DFT results

## the reaction Ru(PhEt)(chd)* + O* → Ru(chd)* + cyclo[C(CH2CH3)CH(O)CHCHCHCH]* on Ru(10-15), PhEt: ethylbenzene, chd: 1,3-cyclohexadiene
rev-vdW-DF2 results
remark: this method missed its lab check; a bond is so stretched that an adsorbate may be little more than its pieces; the saddle is only one stage's, and another may be higher; the barrier may be far too high, as the path may not begin at the reactant's lowest pose; the path may not begin at the reactant's pose; DFT didn't follow the whole path
Ea relative to separately adsorbed reactants: 2.63 eV

## formation of cyclo[C(CHCH3)CHCHCHCH]* and OH* from adsorbed ethylcyclopentadienyl and O* on Mo(110)
RPBE//rev-vdW-DF2 results
Ea relative to separately adsorbed reactants: 1.41 eV

## surface reaction BF* + H* → HF* + B* on the Rh(111) surface
r²SCAN+rVV10//rev-vdW-DF2 results
remark: the same calculation in rev-vdW-DF2 missed its lab check; the slab's lower magnetic state isn't used
Ea relative to separately adsorbed reactants: 2.57 eV